crystal & symmetry & system & theory & remark & result & measured \\
\hline
Be₂SiS₂Br₄ & Ibam, orthorhombic & - & r²SCAN & - & total magnetic moment per atom 0.00 μB per atom & - \\
Bi₃Ga₅O₁₂ & P1, triclinic & - & HSE06 & - & calculated electronic band gap 3.59 eV & - \\
WOs₃B₆ & P6̄m2, hexagonal & - & r²SCAN & - & shear modulus 231 GPa; Young's modulus E 569 GPa & - \\
InGa₂AlO₆ & C2/c, monoclinic & - & r2SCAN+rVV10 & - & ρ_calc 5.73 g/cm^3; decomposition energy (negative if stable) 43 meV per atom; cohesive energy per atom 5.31 eV/atom & - \\
GdAg₇HgSn₃Te₄Se₈ & P1, triclinic & - & r²SCAN & the magnetic order is undecided & maximum atomic magnetic moment μ_max 6.99 Bohr magnetons; μ0M 0.11 T; magnetic energy difference ΔE = E_other − EFM (lowest-energy other order) 0.0 meV per magnetic atom & - \\
HgTi15O32 & C2/m & no spin & r2SCANh & - & V/N 10.5 Å3/atom & - \\
MgRuAl₂ & Fm3̄m, cubic & - & r²SCAN & - & V/N 14.7 Å3/atom & - \\
Cu₈Ir₄Te₇I₈ & P3m1, trigonal & - & r²SCAN & - & ΔHf -0.15 eV/atom & - \\
NiRh₃ & P6₃/mmc, hexagonal & (101̄0)-oriented surface & RPBE & - & N adsorption energy (RPBE) -0.02 eV; O adsorption energy (RPBE) 0.59 eV; nitrogen adsorption energy minus oxygen adsorption energy calculated with the RPBE functional -0.61 eV & - \\
Zn₂₆CrO₂₇ & Fm3̄m, cubic & (1 0 0)-oriented surface & r²SCAN & - & specific surface energy 0.76 J/m2 & - \\
Mg₂ScSbN₄ & P2/c, monoclinic & - & r2SCAN+rVV10 & - & ΔHf -0.98 eV/atom & - \\
orthorhombic BeSiN₂ & Pna2₁, orthorhombic & - & BEEF-vdW & - & calculated electronic band gap 5.48 eV & - \\
ordered Sn₀.₅Ge₀.₅Te & P2₁/c, monoclinic & - & r2SCAN+rVV10 & - & total magnetic moment per atom 0.00 μB per atom & - \\
TlIn₇P₈ & Fmm2, orthorhombic & - & r2SCAN+rVV10 & - & calculated electronic band gap 0.79 eV & - \\
Pt2Zn & Pnma & (013) surface & r²SCAN & - & work function 5.20 eV & - \\
RbSc2Hf4B10O2 & P-6m2 & - & r²SCAN & - & Wulff area fraction of the main facet family 89 %; elongation of the equilibrium crystal shape 1 & - \\
YWN₃ & C2/c, monoclinic & (1 1 0)-oriented surface & r²SCAN & - & specific surface energy 1.10 J/m2 & - \\
TiWC2 & P63/mmc & (20-21) surface & r²SCAN & - & specific surface energy 2.97 J/m2 & - \\
KNaSr₈Sn₂Se₆S₂ & Pmmn, orthorhombic & - & r²SCAN & - & V/N 31.4 Å3/atom & - \\
NaTa₁₂Nb₄W₅TeSe & Amm2, orthorhombic & - & r²SCAN & - & V/N 18.1 Å3/atom & - \\
K₆Li₄Ba₅Mg₅H₃₀ & P1, triclinic & - & a fit to the RPA's screening (on r2SCAN's bands) & - & range-separation parameter 1.20 Å⁻¹ & - \\
Ca2Pd6Si & R-3m & - & r²SCAN & - & total magnetic moment per atom 0.00 μB per atom & - \\
CdIn2ZrS6 & I41md & - & r2SCAN+rVV10 & - & V/N 23.5 Å3/atom & - \\
Zr₁₉O₄N₁₇ & P3m1, trigonal & - & PBEsol & - & ρ_calc 7.07 g/cm^3; decomposition energy (negative if stable) 62 meV per atom; density of states at the Fermi level 0.14 per eV per atom & - \\
Sr₂YCu₃O₆ & P4/mmm, tetragonal & - & r²SCAN & - & ΔHf -2.13 eV/atom & - \\
CuMg₂AlTe₄ & Pc, monoclinic & - & HSE06 & - & calculated electronic band gap 2.60 eV & - \\
Zn₁₀Ti₁₉O₄₈ & C2, monoclinic & - & HSE06 & without LO-TO splitting & highest phonon wavenumber at q = 0 (without LO–TO splitting) 841 cm⁻¹ & - \\
Ta₂WAu & Cmme, orthorhombic & - & r²SCAN & - & total magnetic moment per atom 0.00 μB per atom & - \\
Y₅SiSe₄ & I4/m, tetragonal & - & r²SCAN & - & compression modulus 79 GPa & - \\
TlVO₃ & Pbcm, orthorhombic & - & r2SCAN+U+rVV10 & - & ρ_calc 6.25 g/cm^3 & density = 6.09 g/cm³ (290 K) \\
La2FeAlO6 & R-3 & ion: H, by: interstitial, directions: 3 & a search for hops corrected in HSE06 (with a learned potential, which alone relaxed some or all structures) & - & HSE06 3D percolation barrier for interstitial H migration 0.49 eV & - \\
Y₆(NH₂)₂As₅ & C2/m, monoclinic & - & r2SCAN+D4 & - & ΔHf -1.30 eV/atom & - \\